DFT results

WC predicts that WAu2 (Cmcm) has a calculated E_gap of 0.00 eV.

HSE predicts that the (010) surface of MnCu2Zn6 (C2/m) (7.6 Å film) (remark: not the ground state) has a calculated E_gap of 0.00 eV.

HISS gives V2Pd5 (C2/c) a calculated E_gap of 0.00 eV.

HSE gives a (10-10) film of PrCd2 (about 9 Å thick) a calculated E_gap of 0.00 eV.

HSE gives AlGaNSb (Cc, #9) a calculated E_gap of 1.13 eV.

r²SCAN predicts that the (110) Ga4CuCo5 surface (P4/mmm, #123) (6.0 Å slab) (remark: doubtful) has a calculated E_gap of 0.00 eV.

OFR2 gives Ta3Ru2Al (P4/mmm) a calculated E_gap of 0.00 eV.

HSE03 predicts that the (001) Al5Ni2 surface (C2/c, #15) (16.5 Å slab) has a calculated E_gap of 0.00 eV.

HSE gives a (100) surface slab of La3GeN (approximately 10 Å thick, indexed in the ordered unit cell, with Gd on the outermost La sites) a calculated E_gap of 0.00 eV.

Experimentally, bulk PbO2 (β, P42/mnm) has an optical gap of 1.7 eV. SCAN predicts that the (001) β-PbO2 surface (8.5 Å slab) (remark: doubtful: the gap is so narrow that the bands may be crossed or inverted) has a calculated E_gap of 0.05 eV.

HISS+SOC gives the (010) ScYTe3 surface (P21/m, #11) (6.3 Å slab) a calculated E_gap of 1.63 eV.

GGA-PBEsol gives Al4Co4NbTaTi2 (Cm, #8) a calculated E_gap of 0.00 eV.